B3S4Br [P3121] / r²SCAN / bulk modulus B: 3 GPa
SrCa3LuYHf8Cu3Te6 [I4/mmm] / GGA-PBEsol / bulk modulus B: 66 GPa
Sc2Re3Si [P63/mmc] / r²SCAN / bulk modulus B: 212 GPa
KMg2Al2SbTe4 [C2] / r2SCAN+rVV10 / bulk modulus B: 31 GPa
GaHfSe3 [P-3m1] / r2SCAN+rVV10 / bulk modulus B: 34 GPa
Cs4BaCl6 [R-3c] / r²SCAN / bulk modulus B: 13 GPa
Rb2CaZn2Si2H10 [P-1] / r²SCAN / bulk modulus B: 14 GPa
Hf4PdGe4 [Pnma] / r²SCAN / bulk modulus B: 142 GPa
tantalum dioxyfluoride (TaO2F) [P3121] / r²SCAN / bulk modulus B: 122 GPa [observed: TaO2F (Pm-3m): bulk modulus = 36 GPa]
Cd4B6O13 [I-43m] / r²SCAN / bulk modulus B: 187 GPa
PtSnTe [Pca21] / r²SCAN / bulk modulus B: 106 GPa
ScTa2C3 [C2/m] / r²SCAN / bulk modulus B: 279 GPa
Nb4MoSi3 [I4/mcm] / r²SCAN / bulk modulus B: 214 GPa
Gd12Al17Si3O45N3 [P1] / r²SCAN / bulk modulus B: 185 GPa
Zr2Fe3Ni [P1] / r²SCAN / bulk modulus B: 141 GPa
Cs2AgUBr6 [I4/m] / r2SCAN+rVV10 / bulk modulus B: 24 GPa